First-principles data

DFT-r2SCAN predicts that InPtEr (P-62m, No. 189) has a mean Bader charge on erbium atoms of 1.66 e, a mean Bader charge on platinum atoms of -1.78 e and a mean Bader charge on indium atoms of 0.12 e. DFT-r2SCAN gives CdCeNa2O4 (P2/m, No. 10) a mean Bader charge on sodium atoms of 0.87 e, a mean Bader charge on cerium atoms of 2.26 e, a mean Bader charge on cadmium atoms of 1.22 e and a mean Bader charge on oxygen atoms of -1.30 e. DFT-r2SCAN gives In3Zr2Hf3 (Pmmm, No. 47) a mean Bader charge on hafnium atoms of 0.49 e, a mean Bader charge on zirconium atoms of 0.74 e and a mean Bader charge on indium atoms of -0.98 e. DFT-r2SCAN predicts that Sn3La5 (P63/mcm, No. 193) has a mean Bader charge on lanthanum atoms of 1.19 e and a mean Bader charge on tin atoms of -1.97 e. r2SCAN+rVV10 gives NpAcN2I (P21/m, No. 11) a mean Bader charge on actinium atoms of 2.01 e, a mean Bader charge on neptunium atoms of 2.01 e, a mean Bader charge on nitrogen atoms of -1.62 e and a mean Bader charge on iodine atoms of -0.77 e. r2SCAN+U predicts that PuNpSr2O6 (P21/c, No. 14) has a mean Bader charge on strontium atoms of 1.61 e, a mean Bader charge on neptunium atoms of 2.47 e, a mean Bader charge on plutonium atoms of 2.40 e and a mean Bader charge on oxygen atoms of -1.35 e. DFT-r2SCAN predicts that Fe2YGe2 (I4/mmm, No. 139) has a mean Bader charge on yttrium atoms of 1.68 e, a mean Bader charge on iron atoms of 0.17 e and a mean Bader charge on germanium atoms of -1.01 e. DFT-r2SCAN gives CuIn2 (Fm-3m) a mean Bader charge on copper atoms of -0.47 e and a mean Bader charge on indium atoms of 0.24 e.